DFT results

| formula | symmetry | system | method | result |
|---|---|---|---|---|
| tetragonal YScGa2N4 | I-4m2 | - | DFT (PBEsol) | hole mass (harmonic mean over directions) 0.502 m_e; median energy of the optical transitions 5.282 eV |
| triclinic C4H5BrN2O | P-1 | at a pressure of 3 GPa | DFT-LDA | hole mass (harmonic mean over directions) 2.392 m_e |